Simulation summary

DD-PBE0 gives H interstitial in 1:1:4 (In:Ga:Zn) amorphous In-Ga-Zn oxide (simulation cell of 156 atoms, sample ID 3, Fermi level at the conduction band bottom, energies vs. ½H2) (remark: a learned potential made the glass; the activation energy is too high, to judge by measurements) a lowest formation energy plus long-range migration barrier (charge +1) of 0.68 eV.
transition-state theory on ωB97M-V//r2SCAN+rVV10 predicts that the reaction O-H* + Ru(EtCp)(NC4H4) → O-Ru(EtCp)* + pyrrole (Ru(EtCp)(NC4H4) = (ethylcyclopentadienyl)(pyrrolyl)ruthenium) at a full inhibitor layer of acetic acid (bound by AcOH + OH* → C2H3O2* + H2O; 0.7 per nm²) on SiOCH model surface of methylated a-SiO2 (2.8 Si-CH3/nm², 1.4 OH/nm²) (lateral cell area 1.45 nm², under 10 Pa of gas) (remark: not checked against measurements; one patch of a glass that a learned potential made; the slab may have a lower form; with estimated vibrations) has a Arrhenius activation energy of desorption of the gaseous product (250 °C) of 0.75 eV and a log10 of the rate constant of desorption of the gaseous product in s⁻¹ (250 °C) of 10.2.
HSE06 predicts that Os2SrP2 in I4/mmm (r²SCAN geometry) has a mean Fermi velocity of 6.57 ×10⁵ m/s.
HSE06 gives a hydrogen interstitial defect in ferroelectric NbLiO3 (remark: a lower state may be missing; the carriers may be the host's own; a charge may not be stable; the host's gap is unsure; not checked against measurements) a transition level above valence band (0/-1) of 4.78 eV and a transition level below conduction band (0/-1) of 0.45 eV.
r2SCAN gives the 96 O atoms in a-InGaZnO (In:Ga:Zn = 4:2:3) (defect-free, melt-quenched sample 2) (remark: not checked against measurements; a learned potential made the glass) a mean initial-state O 1s binding-energy shift (of the 10 bonded to 2 In and 1 Ga, relative to the mean of all) of -0.15 eV, a mean initial-state O 1s binding-energy shift (of the 10 bonded to 2 In, 1 Ga and 1 Zn, relative to the mean of all) of 0.14 eV, a mean initial-state O 1s binding-energy shift (of the 5 bonded to 2 In and 1 Zn, relative to the mean of all) of -0.40 eV, a mean initial-state O 1s binding-energy shift (of the 13 bonded to 2 In and 2 Zn, relative to the mean of all) of 0.11 eV, a mean initial-state O 1s binding-energy shift (of the 4 bonded to 3 In, relative to the mean of all) of -0.37 eV and a mean initial-state O 1s binding-energy shift (of the 9 bonded to 3 In and 1 Zn, relative to the mean of all) of -0.05 eV.
ωB97M-V//ωB97X-D3(BJ) predicts that the gas-phase addition OsO4 + Si2H6 → OsO2(SiH3O)2 (remark: not checked against measurements) has an activation enthalpy at 298 K (from separated reactants, singlet path) of 67.8 kJ/mol.
r2SCAN+rVV10//rev-vdW-DF2 gives CF3C(O)O adsorbed on Cu(111) (remark: the same calculation in rev-vdW-DF2 missed its lab check) a formation energy (against H2O(g), CH4(g), HF(g) and H2(g)) of 4.02 eV.
transition-state theory with Eckart tunneling on ωB97M-V//ωB97X-D3(BJ) predicts that gas-phase protolytic ligand exchange between MoCl5 and HN(CH3)2 forming Mo(N(CH3)2)Cl4 and HCl (remark: this method missed its lab check on rates) has a log10 of the reaction probability per collision (100 °C, high-pressure limit) of -8.4, a log10 of the reaction probability per collision (200 °C, high-pressure limit) of -7.9, a log10 of the reaction probability per collision (300 °C, high-pressure limit) of -7.5 and a log10 of the reaction probability per collision (400 °C, high-pressure limit) of -7.1.
PBEsol on r2SCAN+rVV10 geometries predicts that RP Sr4Ti3O10 ((001) film at +3% biaxial strain, space group Aea2, the ideal Ruddlesden-Popper cell's axes a ≤ b) (remark: not checked against measurements; the Ruddlesden-Popper cell can't hold tilts that may lower it) has a mean Born effective charge of Sr along a of 2.49 e, a mean Born effective charge of Sr along b of 2.49 e, a mean Born effective charge of Sr along c of 2.64 e, a mean Born effective charge of Ti along a of 5.95 e, a mean Born effective charge of Ti along b of 5.95 e and a mean Born effective charge of Ti along c of 6.12 e.
LAK on r2SCAN geometries gives a Ga atom (bonded to 4 O; 3.98 Å from the defect) at an O vacancy (charge +2; the missing O was bonded to 1 In, 1 Ga and 1 Zn; nearest metals In at 2.3 Å, Zn at 2.4 Å, Ga at 2.7 Å, Zn at 2.9 Å and Zn at 3.5 Å) in InGaZnO4 (amorphous, low density, 4.75 g/cm³) (remark: such values missed their lab check; a learned potential made the glass; includes a lasting rearrangement of the glass) a quadrupole coupling C_Q of ⁷¹Ga of -17.4 MHz.
r2SCAN gives interstitial H in rutile SnO2 in P42/mnm (charge +1) a Bader charge of Sn (one atom 2.7 Å from the defect's centre) of 2.57 e, a Bader charge of O (one atom 3.0 Å from the defect's centre) of -1.27 e, a Bader charge of Sn (mean over 2 atoms 3.3 Å from the defect's centre) of 2.58 e, a Bader charge of O (mean over 2 atoms 3.4 Å from the defect's centre) of -1.28 e and a Bader charge of O (mean over 2 atoms 3.5 Å from the defect's centre) of -1.28 e.
HSE06 on r2SCAN+rVV10 geometries predicts that wurtzite Al0.75Sc0.25N:O with 6.25% anion-site substitution and 2.08% of cation sites vacant for charge compensation (unstressed, one Al35Sc12N45O3 SQS, uniform polarity inversion across the flat-layer hexagonal state) has a theoretical band gap (at the transition state) of 3.42 eV.
r2SCAN+rVV10 gives the band of the antisymmetric C-H stretch of CH3 bonded to C (4 modes per cell) at the reacting site after the step N-H* + Hf(MeCp)2Me(OMe) → N-Hf(MeCp)2(OMe)* + CH4 on β-Si3N4(0001) with 6.0 NH2 and 6.0 NH per nm² (1.5 nm² cell) (remark: such values missed their lab check in r2SCAN+rVV10; the product may have lower forms) a harmonic wavenumber (intensity-weighted mean) of 3087 cm-1, an anharmonic wavenumber (Morse estimate) of 2958 cm-1 and a harmonic wavenumber with D in place of H of 2285 cm-1.
PBEsol on r2SCAN+rVV10 geometries gives RP Ba3Zr2O7 (stress-free I4/mmm crystal, undistorted RP cell directions, a no longer than b) (remark: not checked against measurements; functionals give different space groups) a mean Born effective charge of O along a of -2.83 e, a mean Born effective charge of O along b of -2.83 e and a mean Born effective charge of O along c of -2.83 e.
r2SCAN predicts that an O atom (bonded to 2 In and 3 Zn; 2.82 Å from the defect) at interstitial H (charge -1; as H on metal; nearest metals Zn at 1.8 Å, Zn at 1.9 Å, In at 2.1 Å, Zn at 2.9 Å and Zn at 3.0 Å) in amorphous InZnO_x (In/Zn = 1/3) (remark: not checked against measurements; a learned potential made the glass; usually not the lowest form at this charge; without the cell's charged background, about 0.2 eV higher per unit of positive charge; with the core hole its sign may differ) has an initial-state O 1s binding-energy shift (relative to its element's mean in the defect-free film) of 0.23 eV and an initial-state O 1s binding-energy shift (relative to the same atom without the defect) of -0.02 eV.
r2SCAN with half a core hole gives an O atom (neighbours Ga at 1.88 Å (which has 4 O), In at 2.16 Å (6 O), In at 2.25 Å (5 O), In at 2.25 Å (6 O)) in amorphous In-Ga oxide (In:Ga = 3:1) (defect-free, quenched sample 3, 1 eV broadening, energy scale calibrated to ZnO's measured peak) (remark: not checked against measurements; a learned potential made the glass) a peak cross-section of the O K-edge absorption (1st of 2 peaks) of 0.96 Mb and a peak cross-section of the O K-edge absorption (2nd of 2 peaks) of 1.32 Mb.
rev-vdW-DF2 predicts that the sublimation Zn2(C10H24N3O)2(Et)2(s) → Zn2(C10H24N3O)2(Et)2(g) (C10H24N3O has SMILES CN(C)CC([O-])(CN(C)C)CN(C)C) (P-1 molecular crystal with 1 formula unit in the primitive unit cell) (remark: this method missed its lab check on differences between like compounds) has a change in zero-point energy on sublimation of -4.2 kJ/mol.
r2SCAN on r2SCAN+rVV10 geometries gives the reaction Si-C + NH3 → Si-NH2 + H-C of one molecule with one Si-C bond in Si42C10O64 model of amorphous silicon oxycarbide containing 9 at.% carbon and no hydrogen (minimum from a search over such bonds) (remark: the same calculation in r2SCAN+rVV10 missed its lab check on reaction energies; the glass is a bond-switching model) a reaction energy (from the free gas and the empty glass, negative if favourable) of -1.82 eV.
r2SCAN predicts that CaAuBi in F-43m (r2SCAN structure) (remark: without dispersion, so weakly bound layers or chains may lie too far apart) has a product ρλ of resistivity and mean free path (constant mean free path) of 95.3 ×10⁻¹⁶ Ω m².
PW6B95-D3(BJ)//ωB97X-D3(BJ) predicts that the product complex of the gas-phase silylation Ru(MeCp)2 + SiH4 → Ru(MeCp)(SiH3) + MeCpH (singlet; MeCpH: 1-methylcyclopentadiene) (remark: not checked against measurements) has an enthalpy at 298 K relative to the separated reactants of 45.9 kJ/mol.
HISS gives interstitial Zr in diamond cubic Si in Fd-3m (net spin 3 μB at charge +1 and 2 μB at charge 0) (remark: the spin is unsure; such values missed their lab check) a vertical emission energy if radiative (electron capture at charge +1) of 0.21 eV, a vertical photoionization energy (electron release from charge 0) of 0.34 eV, a vertical emission energy if radiative (hole capture at charge 0) of 1.08 eV and a vertical photoionization energy (hole release from charge +1) of 1.20 eV.
HSE06 (partly with r2SCAN force constants) + T-matrix and Boltzmann transport gives Zn on Al's site in zinc-blende AlAs in F-43m (charge -1, no free-carrier scattering, 1e20 defects/cm³) (remark: the same calculation in r2SCAN missed its lab check on dopants that give free carriers; the defect's scattering is probably a little low) a mean phonon-defect scattering rate from the force-constant change alone (0.5 THz) of 0.0018 ns⁻¹, a mean phonon-defect scattering rate from the force-constant change alone (1 THz) of 0.031 ns⁻¹, a mean phonon-defect scattering rate from the force-constant change alone (1.5 THz) of 0.21 ns⁻¹, a mean phonon-defect scattering rate from the force-constant change alone (2 THz) of 1.5 ns⁻¹, a mean phonon-defect scattering rate from the force-constant change alone (3 THz) of 26 ns⁻¹ and a mean phonon-defect scattering rate from the force-constant change alone (4 THz) of 19 ns⁻¹.
rev-vdW-DF2 gives MoCl5/MoSi2(110) (tetragonal phase, Mo/Si-terminated) (remark: this method missed its lab check) an adsorption energy (negative if bound) of -5.80 eV and a formation energy (against Mo(s), HCl(g) and H2(g)) of -6.47 eV.
HSE06 predicts that ullmannite-type PdSbS in P2_13 (r²SCAN geometry) has a product ρλ of resistivity and mean free path (constant mean free path) of 38.7 ×10⁻¹⁶ Ω m².